Simulation summary

Calculations on K3GdAs2S8 (space group C2/c, No. 15) with r2SCAN+rVV10 yield a μ0M of 0.22 T.
With r2SCAN+U, we obtain for Ni2CoNpO8 (space group Cmmm, No. 65) a ΔHf of -1.6 eV atom⁻¹.
Calculations on Sc3In2Se6 (space group C2/m) with r2SCAN+rVV10 yield an elastic stiffness constant C46 of 8.9 GPa.
Calculations on CsMoP2O7 (space group P21/c) with r2SCAN+U yield an effective mass of holes in the b direction of 5.1 m₀, a hole band mass in a direction inclined at 2° to [100] of 8.5 m₀ and a valence-band hole effective mass at an angle of 2° to the reciprocal axis c* of 21 m₀.